tetragonal BaCd$_{4}$Ge$_{2}$ [P4$_{2}$/mnm, #136], spin-orbit: if heavy; r2SCAN; r2SCAN logarithmically averaged phonon energy ħω_log, with the spin-orbit coupling correction if any: 7.4 meV; London magnetic penetration depth of the defect-free crystal (r2SCAN plus any SOC correction): 72 nm; coherence length ξ of the defect-free superconductor from r2SCAN, with any correction for spin-orbit interaction: 129 nm; relative width of the superconducting gap distribution on the Fermi surface in r2SCAN, with any spin-orbit coupling correction: 29 %; product λ⟨ω²⟩ of EPC constant and mean square phonon frequency in r2SCAN, with any SOC correction: 83 meV²
orthorhombic LaRhGa$_{4}$ [Pmma, #51], spin-orbit: if heavy; r2SCAN; r2SCAN logarithmically averaged phonon energy ħω_log, with the spin-orbit coupling correction if any: 10.2 meV; London magnetic penetration depth of the defect-free crystal (r2SCAN plus any SOC correction): 93 nm; coherence length ξ of the defect-free superconductor from r2SCAN, with any correction for spin-orbit interaction: 1206 nm; product λ⟨ω²⟩ of EPC constant and mean square phonon frequency in r2SCAN, with any SOC correction: 82 meV²
Sc2RuZn3 [P63/mmc], spin-orbit: if heavy; r2SCAN; r2SCAN logarithmically averaged phonon energy ħω_log, with the spin-orbit coupling correction if any: 12.7 meV; London magnetic penetration depth of the defect-free crystal (r2SCAN plus any SOC correction): 65 nm; coherence length ξ of the defect-free superconductor from r2SCAN, with any correction for spin-orbit interaction: 93 nm; relative width of the superconducting gap distribution on the Fermi surface in r2SCAN, with any spin-orbit coupling correction: 28 %; product λ⟨ω²⟩ of EPC constant and mean square phonon frequency in r2SCAN, with any SOC correction: 163 meV²
tetragonal Ti$_{4}$GaAl$_{5}$ [P4/m, #83], spin-orbit: if heavy; r2SCAN; r2SCAN logarithmically averaged phonon energy ħω_log, with the spin-orbit coupling correction if any: 25.7 meV; product λ⟨ω²⟩ of EPC constant and mean square phonon frequency in r2SCAN, with any SOC correction: 230 meV²
rhombohedral KSc$_{3}$Se$_{4}$ [R$\bar{3}$m, #166], spin-orbit: if heavy; r2SCAN; r2SCAN logarithmically averaged phonon energy ħω_log, with the spin-orbit coupling correction if any: 14.2 meV; London magnetic penetration depth of the defect-free crystal (r2SCAN plus any SOC correction): 96 nm; coherence length ξ of the defect-free superconductor from r2SCAN, with any correction for spin-orbit interaction: 63 nm; relative width of the superconducting gap distribution on the Fermi surface in r2SCAN, with any spin-orbit coupling correction: 73 %; product λ⟨ω²⟩ of EPC constant and mean square phonon frequency in r2SCAN, with any SOC correction: 195 meV²
B2 RuAl [Pm-3m], spin-orbit: if heavy; r2SCAN; r2SCAN logarithmically averaged phonon energy ħω_log, with the spin-orbit coupling correction if any: 19.6 meV; London magnetic penetration depth of the defect-free crystal (r2SCAN plus any SOC correction): 29 nm; coherence length ξ of the defect-free superconductor from r2SCAN, with any correction for spin-orbit interaction: 2599 nm; product λ⟨ω²⟩ of EPC constant and mean square phonon frequency: 196 meV²
tetragonal Al$_{5}$Si [P4/mmm, #123], spin-orbit: if heavy; r2SCAN; r2SCAN logarithmically averaged phonon energy ħω_log, with the spin-orbit coupling correction if any: 18.7 meV; London magnetic penetration depth of the defect-free crystal (r2SCAN plus any SOC correction): 22 nm; coherence length ξ of the defect-free superconductor from r2SCAN, with any correction for spin-orbit interaction: 202 nm; relative width of the superconducting gap distribution on the Fermi surface in r2SCAN, with any spin-orbit coupling correction: 161 %; product λ⟨ω²⟩ of EPC constant and mean square phonon frequency in r2SCAN, with any SOC correction: 431 meV²
rhombohedral Y$_{2}$PS [R$\bar{3}$m, #166], spin-orbit: if heavy; r2SCAN; r2SCAN logarithmically averaged phonon energy ħω_log, with the spin-orbit coupling correction if any: 21.4 meV; product λ⟨ω²⟩ of EPC constant and mean square phonon frequency in r2SCAN, with any SOC correction: 175 meV²; defect-free depairing current density j$_{dp}$: 0.00 MA/cm²
La3CoGa10 [Immm], spin-orbit: if heavy; r2SCAN; r2SCAN logarithmically averaged phonon energy ħω_log, with the spin-orbit coupling correction if any: 13.4 meV; product λ⟨ω²⟩ of EPC constant and mean square phonon frequency in r2SCAN, with any SOC correction: 88 meV²
ScTi4N5 [C2/m], spin-orbit: if heavy; r2SCAN; r2SCAN logarithmically averaged phonon energy ħω_log, with the spin-orbit coupling correction if any: 33.4 meV; London magnetic penetration depth of the defect-free crystal (r2SCAN plus any SOC correction): 47 nm; coherence length ξ of the defect-free superconductor from r2SCAN, with any correction for spin-orbit interaction: 79 nm; relative width of the superconducting gap distribution on the Fermi surface in r2SCAN, with any spin-orbit coupling correction: 51 %; product λ⟨ω²⟩ of EPC constant and mean square phonon frequency in r2SCAN, with any SOC correction: 1057 meV²
trigonal YZr$_{2}$N$_{3}$ [P$\bar{3}$m1, #164], spin-orbit: if heavy; r2SCAN; r2SCAN logarithmically averaged phonon energy ħω_log, with the spin-orbit coupling correction if any: 32.2 meV; London magnetic penetration depth of the defect-free crystal (r2SCAN plus any SOC correction): 41 nm; coherence length ξ of the defect-free superconductor from r2SCAN, with any correction for spin-orbit interaction: 113 nm; relative width of the superconducting gap distribution on the Fermi surface in r2SCAN, with any spin-orbit coupling correction: 46 %; product λ⟨ω²⟩ of EPC constant and mean square phonon frequency in r2SCAN, with any SOC correction: 1007 meV²
Sc4AsS3 [R-3m], spin-orbit: if heavy; r2SCAN; r2SCAN logarithmically averaged phonon energy ħω_log, with the spin-orbit coupling correction if any: 18.4 meV; London magnetic penetration depth of the defect-free crystal (r2SCAN plus any SOC correction): 49 nm; coherence length ξ of the defect-free superconductor from r2SCAN, with any correction for spin-orbit interaction: 240 nm; relative width of the superconducting gap distribution on the Fermi surface in r2SCAN, with any spin-orbit coupling correction: 81 %; product λ⟨ω²⟩ of EPC constant and mean square phonon frequency in r2SCAN, with any SOC correction: 257 meV²
tetragonal Cu$_{7}$Ag [P4/mmm, #123], spin-orbit: if heavy; r2SCAN; r2SCAN logarithmically averaged phonon energy ħω_log, with the spin-orbit coupling correction if any: 15.9 meV; product λ⟨ω²⟩ of EPC constant and mean square phonon frequency: 51 meV²
Sc3MgC4 [Immm], spin-orbit: if heavy; r2SCAN; r2SCAN logarithmically averaged phonon energy ħω_log, with the spin-orbit coupling correction if any: 32.5 meV; clean-limit London penetration depth: 77 nm; coherence length ξ of the defect-free superconductor from r2SCAN, with any correction for spin-orbit interaction: 3688 nm; product λ⟨ω²⟩ of EPC constant and mean square phonon frequency in r2SCAN, with any SOC correction: 811 meV²
orthorhombic Ti$_{3}$ON [Imm2, #44], spin-orbit: if heavy; r2SCAN; r2SCAN logarithmically averaged phonon energy ħω_log, with the spin-orbit coupling correction if any: 23.4 meV; London magnetic penetration depth of the defect-free crystal (r2SCAN plus any SOC correction): 69 nm; coherence length ξ of the defect-free superconductor from r2SCAN, with any correction for spin-orbit interaction: 41 nm; relative width of the superconducting gap distribution on the Fermi surface in r2SCAN, with any spin-orbit coupling correction: 54 %; product λ⟨ω²⟩ of EPC constant and mean square phonon frequency in r2SCAN, with any SOC correction: 749 meV²
tetragonal La$_{2}$Ni$_{3}$ZnSi$_{4}$ [P$\bar{4}$m2, #115], spin-orbit: if heavy; r2SCAN; r2SCAN logarithmically averaged phonon energy ħω_log, with the spin-orbit coupling correction if any: 17.8 meV; London magnetic penetration depth of the defect-free crystal (r2SCAN plus any SOC correction): 55 nm; coherence length ξ of the defect-free superconductor from r2SCAN, with any correction for spin-orbit interaction: 3535 nm; product λ⟨ω²⟩ of EPC constant and mean square phonon frequency in r2SCAN, with any SOC correction: 192 meV²